Calculated properties

formula & space group & case & functional & remark & result \\
\hline
Ta3NbN4 & C2 & +2.25% shear strain between [010] and [100] & rev-vdW-DF2 & - & hole mass (harmonic mean over directions) 0.178 m_e \\
tetragonal ordered NaTa₀.₅Nb₀.₅O₃ & P4/m, No. 83 & +3% biaxial strain parallel to (001) & DFT-LDA & doubtful & hole mass (harmonic mean over directions) 1.661 m_e \\
Al2B2N3As & Pmm2 & - & rVV10 & doubtful & hole mass (harmonic mean over directions) 0.411 m_e \\
PbI₂ (lead(II) iodide) & - & two-dimensional (2D) nanosheet & GGA-PBEsol & - & hole mass (harmonic mean over directions) 1.132 m_e; mean in-plane Young's modulus of the sheet 13.38 N/m \\